Simulation summary

According to r2SCAN+rVV10, Nb3TeI7 (P63mc) has a shear elastic modulus of 17.8 GPa, a modulus of elasticity in tension of 44.0 GPa, a ν of 0.24, a mass per unit volume of 6.06 g/cc, a modulus of hydrostatic compression of 24.4 GPa and a universal anisotropy index (5G_V/GR + KV/KR − 6) of 3.0.
According to r2SCAN+U, Sr4FePtO8 (Cmmm) has a shear elastic modulus of 63.5 GPa, a modulus of elasticity in tension of 162 GPa, a ν of 0.27, a mass per unit volume of 6.31 g/cc, a modulus of hydrostatic compression of 118 GPa and a universal anisotropy index (5G_V/GR + KV/KR − 6) of 0.05.